Within r2SCAN with HSE06 band edges, V_O in AgBiCr2O8 in I-4 (8g (0.12, 0.24, 0.42)) (remark: further charges may be stable; By its imaginary polar vibration the perfect crystal would distort at 0 K, and these numbers are for the undistorted form) is found to have an emission width at 300 K (hole capture at charge +1) of 0.56 eV.